{"formula": "Hf8NbTe7Se32", "sg": "C2/m", "xc": "vdW-DF-cx", "V/N [Å3/atom]": 25.6}
{"formula": "CsCl-type GdCd", "sg": "No. 221", "xc": "r2SCAN meta-GGA", "E_form [eV per atom]": -0.36}
{"formula": "ZnAsS₃", "sg": "No. 12", "xc": "r2SCAN+rVV10", "computed band gap E_g [eV]": 1.87}
{"formula": "Sm₂Rh₃Ge", "sg": "No. 166", "case": "(202̄5) surface", "xc": "r2SCAN meta-GGA", "WF [eV]": 3.47}
{"formula": "LiCaP", "sg": "No. 62", "xc": "r2SCAN meta-GGA", "V/N [Å3/atom]": 19.0}
{"formula": "Pd₃S", "sg": "No. 63", "case": "(112) surface", "xc": "r2SCAN meta-GGA", "E_ads(O) from r2SCAN [eV]": 1.58, "energy of adsorption of CO (r²SCAN meta-GGA) [eV]": -1.79, "r²SCAN adsorption energy difference ΔE_O − ΔE_CO [eV]": 3.366}
{"formula": "HfO2", "sg": "P42/nmc", "xc": "r2SCAN+rVV10", "surface energy weighted by Wulff facet area fractions [J/m²]": 1.59, "largest {hkl} Wulff area fraction [%]": 46, "particle flatness (Wulff model)": 1.2, "crystal elongation from the Wulff construction": 1, "sphericity (Wulff construction)": 0.913, "formation energy of a 5 nm nanoparticle [eV per atom]": -3.679}
{"formula": "V₄SiSb₂", "sg": "No. 140", "xc": "r2SCAN meta-GGA", "magnetization M [μB per atom]": 0.00}
{"formula": "Ba2NiUO6", "sg": "Fm-3m", "case": "interstitial O", "xc": "r2SCAN+U", "E_bind (single O interstitial) [eV]": -1.01, "lattice volume expansion due to a single oxygen interstitial [Å³]": 10.9, "ΔM_tot of the cell on adding one O atom [Bohr magnetons]": 0.00, "magnitude of the relaxation volume of a single O interstitial [Å³]": 10.94}
{"formula": "KLi2SbS4", "sg": "I-42m", "xc": "r2SCAN meta-GGA", "band gap temperature coefficient near 300 K at fixed lattice (r2SCAN phonons) [meV/K]": -0.902}
{"formula": "Mg2Si2As3P", "sg": "C2", "xc": "HSE06 hybrid DFT", "V/N [Å3/atom]": 22.7}
{"formula": "HfTi₂", "sg": "No. 191", "xc": "r2SCAN meta-GGA", "max. atomic moment [Bohr magnetons]": 0.71, "spontaneous magnetization [T]": 0.00, "magnitude of the spin polarisation P at the Fermi energy [%]": 0.00, "E(lowest non-FM order) − E(FM) [meV per magnetic atom]": -15}
{"formula": "tetragonal Pt₂Si", "case": "Bᵢ defect", "xc": "r2SCAN meta-GGA", "E_bind (single B interstitial) [eV]": -2.75, "lattice volume expansion due to a single boron interstitial [Å³]": 17.5, "ΔM_tot of the cell on adding one B atom [Bohr magnetons]": 0.00}
{"formula": "SrIrIn₂", "sg": "No. 63", "xc": "r2SCAN meta-GGA", "V/N [Å3/atom]": 24.3}
{"formula": "ThSe₃", "sg": "No. 11", "case": "(001) surface", "xc": "r2SCAN+rVV10", "VBM depth below vacuum [eV]": 6.31}
{"formula": "NaCu₆O₈", "sg": "No. 225", "xc": "r2SCAN meta-GGA", "shear modulus G [GPa]": 44, "elastic modulus [GPa]": 121}